HISS predicts that a (11-20)-oriented ScCuOS surface (space group R-3m) (3.6 Å slab) has a computed lowest direct band-gap energy E_dir of 2.956 eV.